- (010)-oriented TaW surface (space group Imma, #74), 9.1 Å film: LDA density of states within about 0.2 eV of the Fermi level 0.799 states/eV per atom
- Co$_{2}$Fe (space group I4/mmm, #139): PBE density of states within about 0.2 eV of the Fermi level 0.792 states/eV per atom, mean Fermi velocity 3.726 10⁵ m/s, spin polarisation near the Fermi level -47.51 %, largest spin moment on one atom 2.488 μB